Computed values

Within r2SCAN+SOC, the (110) surface of fluorite-type RaF2 (9.0 Å film) is found to have an ionization energy of 6.5 eV.
The (11-20) surface of BaPtTeO6 (space group P312) (5.3 Å film) was studied in r2SCAN+rVV10 (remark: doubtful: the cells may differ in a second way, such as a distortion that only some of them made, so their differences needn't come from the stated change), where its ionization energy equals 6.1 eV.
Within HISS, the (110) surface of wurtzite-stannite Cu2CdGeSe4 (10.4 Å film) is found to have an ionization energy of 5.8 eV.
The (110) surface of Ge2Si3 (space group C2/c) (4.7 Å film, hydrogen-capped) was studied in MS-PBEl, where its ionization energy equals 5.4 eV.
The (010) surface of K2CdSbH (space group P21/m) (4.8 Å film) was studied in DFT (PBEsol), where its ionization energy equals 3.1 eV.
Within vdW-DF3-opt2, the (11-20) surface of NaYSSe (space group R3m) (4.0 Å film) is found to have an ionization energy of 5.8 eV.
Within HSE12, the (110) surface of CsIF (space group I4/mmm) (6.2 Å film) is found to have an ionization energy of 6.2 eV.
A two-dimensional crystal of YFBr2 (space group Immm) (3 layers) was studied in vdW-DF2, where its ionization energy equals 7.7 eV.
The (100) surface of indium aluminum nitride (InAl4N5) (space group I-4) (7.1 Å film) was studied in HISS, where its ionization energy equals 6.9 eV.
Within hybrid DFT (HSE06), a (001)-cut slab of rubidium silver sulfide (RbAgS3) (about 10 Å thick (on the ordered crystal's own axes)) is found to have an ionization energy of 5.1 eV.
Within DFT (PBEsol), the (010) surface of Cd2ZnSeTe2 (space group Cmc21) (3.8 Å film) is found to have an ionization energy of 5.5 eV.
Within vdW-DF3-opt2, a two-dimensional crystal of lithium zinc chloride (LiZnCl3) (space group Cmc21) (3 layers) is found to have an ionization energy of 7.9 eV.